We ran rev-vdW-DF2//r2SCAN+rVV10 on MoO2Cl2 adsorbed on a full inhibitor layer of (dimethylamino)trimethylsilane (bound by SiMe3(NMe2) + F* → C2H6N* + SiC3H9F; 2.5 per nm²) on amorphous HfO₂ bearing 6.7 fluorine atoms per square nanometer (1.19 nm² cell) (remark: not checked against measurements; includes a rearrangement of the surface; one patch of a glass that a learned potential made; the slab has a lower form) and found that its molecular adsorption energy (negative if bound) is -1.00 eV.
We ran optB88-vdW//r2SCAN+rVV10 on (cyclopentadienyl)tris(dimethylamido)hafnium adsorbed on a full inhibitor layer of aniline (bound by aniline → C6H6N* + ½ H2; 2.7 per nm²), less one molecule per cell, on W(110) (clean surface) (1.48 nm² cell) (remark: not checked against measurements; its electronic state is in doubt) and found that its molecular adsorption energy (negative if bound) is -1.27 eV.
When (1-ethyl-1,4-cyclohexadiene)(ethylbenzene)ruthenium adsorbed on a full inhibitor layer of butanethiol (bound by BuSH → C4H9S* + ½ H2; 6.1 per nm²), less one molecule per cell, on bare Cu(111) (1.48 nm² cell) is calculated with optB88-vdW//r2SCAN+rVV10 (remark: not checked against measurements), the molecular adsorption energy (negative if bound) is -0.92 eV.
When H2 adsorbed on TiN(111), with a full layer of O in the places of the next N, and H on one O in three, carrying the product of Ru(chd)(CO)3 → Ru(chd)(CO)2* + CO (0.93 nm² cell) is calculated with r2SCAN+rVV10 (remark: not checked against measurements), the molecular adsorption energy (negative if bound) is -0.11 eV.
We ran HSE06-D3(BJ)//r2SCAN+rVV10 on dicarbonyl(cyclopentadienyl)cobalt adsorbed on a full inhibitor layer of (dimethylamino)trimethylsilane (bound by SiMe3(NMe2) + H* → SiC3H9* + C2H7N; 2.8 per nm²), less one molecule per cell, on amorphous SiO₂ surface with an OH density of 4.1 nm⁻² (1.45 nm² cell) (remark: not checked against measurements; one patch of a glass that a learned potential made; the slab has a lower form) and found that its molecular adsorption energy (negative if bound) is -0.68 eV.
We ran r2SCAN+rVV10 on tris(tert-butoxy)(hydroxy)silane adsorbed on a full inhibitor layer of butanethiol (bound by BuSH → C4H9S* + ½ H2; 5.9 per nm²), less one molecule per cell, on Mo(110) (clean surface) (1.54 nm² cell) (remark: not checked against measurements) and found that its molecular adsorption energy (negative if bound) is -0.77 eV.
When tris(dimethylamino)silane adsorbed on a full inhibitor layer of butanethiol (bound by BuSH → C4H9S* + ½ H2; 5.7 per nm²) on Ru(0001) (clean surface) (1.57 nm² cell) is calculated with optB88-vdW//r2SCAN+rVV10 (remark: not checked against measurements), the molecular adsorption energy (negative if bound) is -0.72 eV.
We ran RPBE//r2SCAN+rVV10 on bis(ethylbenzene)molybdenum adsorbed on bare C54-TiSi2(001) (1.57 nm² cell) (remark: not checked against measurements; a structure isn't fully relaxed; the adsorbed molecule has a nearly broken bond; the slab has a lower form) and found that its molecular adsorption energy (negative if bound) is 0.08 eV.
We ran r2SCAN+rVV10 on tricarbonyl(trimethylenemethane)ruthenium adsorbed on a full inhibitor layer of aniline (bound by aniline + OH* → C6H6N* + H2O; 3.3 per nm²), less one molecule per cell, on hydroxyl-covered hexagonal La₂O₃(0001) (OH coverage 10.0 nm⁻²) (1.20 nm² cell) (remark: not checked against measurements; the slab has a lower form; the surface has many forms, and lower ones may exist) and found that its molecular adsorption energy (negative if bound) is -0.81 eV.
We ran RPBE//r2SCAN+rVV10 on tris(acetylacetonato)ruthenium adsorbed on Pt(111) (clean surface) (1.67 nm² cell) (remark: not checked against measurements; its electronic state is in doubt; the adsorbed molecule has a nearly broken bond) and found that its molecular adsorption energy (negative if bound) is 1.84 eV.
We ran rev-vdW-DF2//r2SCAN+rVV10 on bis(ethylcyclopentadienyl)ruthenium adsorbed on a full inhibitor layer of aniline (bound by aniline + OH* → C6H6N* + H2O; 4.9 per nm²) on hydroxylated wurtzite ZnO(0001), with 5.6 bridging OH per nm² (1.44 nm² cell) (remark: not checked against measurements; the polar slab has an unscreened field) and found that its molecular adsorption energy (negative if bound) is -0.68 eV.
When tetrakis(tert-butoxo)hafnium adsorbed on amorphous Al₂O₃ bearing 7.2 fluorine atoms per square nanometer (2.22 nm² cell) is calculated with ωB97M-V//r2SCAN+rVV10 (remark: not checked against measurements; includes a rearrangement of the surface; one patch of a glass that a learned potential made; the slab has a lower form), the molecular adsorption energy (negative if bound) is -2.97 eV.
We ran r2SCAN+rVV10 on H2 adsorbed on hydroxylated m-ZrO₂(1̄11) with 4.5 nm⁻² bridging OH, after O-H* + MoOF₄ → O-MoOF₃* + HF (1.33 nm² cell) (remark: not checked against measurements; includes a rearrangement of the surface) and found that its molecular adsorption energy (negative if bound) is -0.13 eV.
When HfCl4 adsorbed on a full inhibitor layer of pinacolborane (bound by HBpin + H* → BC6H12O2* + H2; 1.7 per nm²), less one molecule per cell, on amorphous Si₃N₄ with 4.3×10¹⁴ cm⁻² NH₂ and 4.3×10¹⁴ cm⁻² NH (1.16 nm² cell) is calculated with HSE06-D3(BJ)//r2SCAN+rVV10 (remark: not checked against measurements; one patch of a glass that a learned potential made; the slab has a lower form), the molecular adsorption energy (negative if bound) is -2.31 eV.
When (cyclopentadienyl)tris(dimethylamido)hafnium adsorbed on Si(100)-(2×1) with one Si–OH and one Si–H per dimer and all Si–OH sites along the same edge of the row (1.18 nm² cell) is calculated with rev-vdW-DF2//r2SCAN+rVV10 (remark: not checked against measurements), the molecular adsorption energy (negative if bound) is -0.88 eV.